First-principles data

In-Ga-Zn oxide (amorphous, 1:4:1 metal atomic ratio), mean spectrum of 8 random O atoms, defect-free quenched configuration #6, spectral broadening 1 eV, measured ZnO peak used as the energy calibration standard
functional: LAK with a full core hole on r2SCAN geometries
remark: not checked against measurements; a learned potential made the glass
absorption cross-section at the only O K-edge peak: 0.96 Mb

fluorinated bixbyite In₂O₃(111) with 3.4 F/nm², ligand transfer F* + Al(CH3)3 → CH3* + AlF(CH3)2, which hands CH3 to a top In atom (originally bonded to 3 O and 3 F; already with 1 CH3 in place of as many F), 1.78 nm² surface cell
functional: rev-vdW-DF2//r2SCAN+rVV10
remark: not checked against measurements; other bonds change too
energy of reaction between the separated reactants and the separated products: -0.29 eV
energy of the adsorbed product state with respect to the separated reactants: -2.37 eV
energy of the desorbed gaseous product relative to its adsorbed state: 2.08 eV

ClF3 adsorbed on Si0.5Ge0.5(100)-(2×1), with one Cl on each dimer atom, coverage 0.82 per nm², intact
functional: r2SCAN+rVV10
remark: one random arrangement of the alloy; at best metastable, as a reacted form is lower in r2SCAN+rVV10
nearest adsorbate Cl–surface Cl bond distance: 2.67 angstrom
largest Cl-F bond length change upon adsorption: 0.137 angstrom

hydroxyl-covered (0001) face of alpha-Al₂O₃ with 15.3 bridged OH groups/nm², band of the bend of CH bonded to two C (the 5th highest in wavenumber of 9 such; 2 modes per cell) at the reacting site after the step O-H* + SiPh(OMe)3 → O-SiPh(OMe)2* + MeOH, cell area 1.4 nm²
functional: GGA-PBEsol
remark: such values missed their lab check in r2SCAN+rVV10; the product may have lower forms
ω_harm (intensity-weighted mean): 968 cm-1